First-principles data

gas-phase reaction Si(vinyl)4 → SiH(vinyl)3 + C2H2 by transition-state theory on CCSD(T)//PBE0-D3(BJ) (remark: not checked against measurements) -> log10 of the high-pressure-limit rate constant in s⁻¹ at 200 °C -28.7, log10 of the high-pressure-limit rate constant in s⁻¹ at 300 °C -21.3, log10 of the high-pressure-limit rate constant in s⁻¹ at 400 °C -16.1
the gas-phase reaction InH2(OMe) → InH3 + HCHO by transition-state theory on ωB97M(2)//PBE0-D3(BJ) (remark: not checked against measurements) -> log10 of the high-pressure-limit rate constant in s⁻¹ at 200 °C -1.2, log10 of the high-pressure-limit rate constant in s⁻¹ at 300 °C 1.3, log10 of the high-pressure-limit rate constant in s⁻¹ at 400 °C 3.1
the gas-phase reaction BCl2(O2CH) → BHCl2 + CO2 by transition-state theory on PBE0-D3(BJ) (remark: not checked against measurements) -> log10 of the high-pressure-limit rate constant in s⁻¹ at 200 °C -4.9, log10 of the high-pressure-limit rate constant in s⁻¹ at 300 °C -1.8, log10 of the high-pressure-limit rate constant in s⁻¹ at 400 °C 0.3
the gas-phase reaction Ga(iPr)3 → GaH(iPr)2 + propene by transition-state theory on PBE0-D3(BJ) (remark: not checked against measurements) -> log10 of the high-pressure-limit rate constant in s⁻¹ at 200 °C -1.8, log10 of the high-pressure-limit rate constant in s⁻¹ at 300 °C 0.8, log10 of the high-pressure-limit rate constant in s⁻¹ at 400 °C 2.7
gas-phase reaction AlH2(SMe) → AlH + MeSH by transition-state theory on r2SCAN-D4//PBE0-D3(BJ) (remark: not checked against measurements; the saddle lies below the separated products; the program warned about an electronic state) -> log10 of the high-pressure-limit rate constant in s⁻¹ at 200 °C -13.6, log10 of the high-pressure-limit rate constant in s⁻¹ at 300 °C -8.9, log10 of the high-pressure-limit rate constant in s⁻¹ at 400 °C -5.5
gas-phase reaction SbH2Me → SbH + CH4 by transition-state theory on r2SCAN-D4//PBE0-D3(BJ) (remark: not checked against measurements; the products need a change of spin) -> log10 of the high-pressure-limit rate constant in s⁻¹ at 200 °C -6.2, log10 of the high-pressure-limit rate constant in s⁻¹ at 300 °C -2.8, log10 of the high-pressure-limit rate constant in s⁻¹ at 400 °C -0.3
gas-phase reaction GaCl2(O2CH) → GaHCl2 + CO2 by transition-state theory on PBE0-D3(BJ) (remark: not checked against measurements) -> log10 of the high-pressure-limit rate constant in s⁻¹ at 200 °C -3.4, log10 of the high-pressure-limit rate constant in s⁻¹ at 300 °C -0.4, log10 of the high-pressure-limit rate constant in s⁻¹ at 400 °C 1.7
gas-phase reaction Si(NEtMe)(OMe)3 → SiH(OMe)3 + MeN=CHMe by transition-state theory on ωB97M(2)//PBE0-D3(BJ) (remark: not checked against measurements) -> log10 of the high-pressure-limit rate constant in s⁻¹ at 200 °C -21.4, log10 of the high-pressure-limit rate constant in s⁻¹ at 300 °C -15.3, log10 of the high-pressure-limit rate constant in s⁻¹ at 400 °C -11.1
the gas-phase reaction Ti(C5Me5)(NMe2)3 → Ti(C5Me5)H(NMe2)2 + MeN=CH2 by transition-state theory on PBE0-D3(BJ) (remark: not checked against measurements) -> log10 of the high-pressure-limit rate constant in s⁻¹ at 200 °C -10.6, log10 of the high-pressure-limit rate constant in s⁻¹ at 300 °C -6.6, log10 of the high-pressure-limit rate constant in s⁻¹ at 400 °C -3.7
gas-phase reaction TiCl3(NEtMe) → TiHCl3 + MeN=CHMe by transition-state theory on PBE0-D3(BJ) (remark: not checked against measurements; the saddle lies below the separated products) -> log10 of the high-pressure-limit rate constant in s⁻¹ at 200 °C -10.1, log10 of the high-pressure-limit rate constant in s⁻¹ at 300 °C -6.0, log10 of the high-pressure-limit rate constant in s⁻¹ at 400 °C -3.1
gas-phase reaction Ti(OMe)3(OiPr) → Ti(OH)(OMe)3 + propene by transition-state theory on ωB97M(2)//PBE0-D3(BJ) (remark: not checked against measurements) -> log10 of the high-pressure-limit rate constant in s⁻¹ at 200 °C -13.8, log10 of the high-pressure-limit rate constant in s⁻¹ at 300 °C -9.0, log10 of the high-pressure-limit rate constant in s⁻¹ at 400 °C -5.6
gas-phase reaction AsH2(NiPr2) → AsH2(NHiPr) + propene by transition-state theory on ωB97M-V//PBE0-D3(BJ) (remark: not checked against measurements) -> log10 of the high-pressure-limit rate constant in s⁻¹ at 200 °C -16.6, log10 of the high-pressure-limit rate constant in s⁻¹ at 300 °C -11.4, log10 of the high-pressure-limit rate constant in s⁻¹ at 400 °C -7.7
the gas-phase reaction GaH2Et → GaH3 + C2H4 by transition-state theory on PBE0-D3(BJ) (remark: not checked against measurements) -> log10 of the high-pressure-limit rate constant in s⁻¹ at 200 °C -2.5, log10 of the high-pressure-limit rate constant in s⁻¹ at 300 °C 0.1, log10 of the high-pressure-limit rate constant in s⁻¹ at 400 °C 2.0
gas-phase reaction Bi(NMe2)3 → BiH(NMe2)2 + MeN=CH2 by transition-state theory on PBE0-D3(BJ) (remark: not checked against measurements) -> log10 of the high-pressure-limit rate constant in s⁻¹ at 200 °C -7.7, log10 of the high-pressure-limit rate constant in s⁻¹ at 300 °C -4.0, log10 of the high-pressure-limit rate constant in s⁻¹ at 400 °C -1.4
gas-phase reaction SiH3Et → SiH2 + C2H6 by transition-state theory on ωB97M-V//PBE0-D3(BJ) (remark: not checked against measurements) -> log10 of the high-pressure-limit rate constant in s⁻¹ at 200 °C -18.8, log10 of the high-pressure-limit rate constant in s⁻¹ at 300 °C -13.1, log10 of the high-pressure-limit rate constant in s⁻¹ at 400 °C -9.1
gas-phase reaction W(NtBu)2(OiPr)2 → W(NtBu)2H(OiPr) + Me2CO by transition-state theory on r2SCAN-D4//PBE0-D3(BJ) (remark: not checked against measurements) -> log10 of the high-pressure-limit rate constant in s⁻¹ at 200 °C -3.8, log10 of the high-pressure-limit rate constant in s⁻¹ at 300 °C -0.8, log10 of the high-pressure-limit rate constant in s⁻¹ at 400 °C 1.4